Calculated properties

NiSe₄ (I4/mmm)
functional: r²SCAN+rVV10
formation energy from the elements: 0.13 eV atom⁻¹

Mn₃Pd (P4/mmm)
functional: r2SCAN
magnetic moment: 0.00 μB per atom

La₂Fe₃Sn₅ (P4/mnc)
functional: r2SCAN
formation energy from the elements: -0.27 eV atom⁻¹

Na₅Y₃Bi₂O₁₀ (C2/m)
functional: r²SCAN+rVV10
cell volume per atom: 14.2 Å³ per atom

BeGeAs2 (I-42d)
functional: r²SCAN+rVV10
formation energy from the elements: -0.24 eV atom⁻¹

HfTiCr₂Ge₂ (101̄2) surface (P6̄2m)
functional: r2SCAN
γ_surf: 2.02 J m-2

MnNi₂ (I4/mmm), compare: mixture
functional: PBEsol against the same mixture relaxed again
PBEsol decomposition energy ΔE_decomp (compound minus competing-phase mixture): 28 meV atom⁻¹

MnCuP (R3̄m)
functional: r2SCAN
cell volume per atom: 14.6 Å³ per atom

CuFeRh₄O₈ (F4̄3m)
functional: r²SCAN+U
largest local moment: 3.74 μB
Js: 0.38 T
lowest energy among non-FM spin configurations, referenced to FM: 3.7 meV per magnetic atom

WMo₃ (Fm3̄m)
functional: r²SCAN+DMFT at 600 K with a fixed double counting
magnetic-ion share of the DMFT DOS at the gap edge where that share is smaller (0 if gapless or if a wide band sets the gap): 0.00 %

NiAs-type BaO
functional: r2SCAN
cell volume per atom: 20.5 Å³ per atom

Zr₅Si₄ (Pnma)
functional: r2SCAN
calculated VBM–CBM gap: 0.00 eV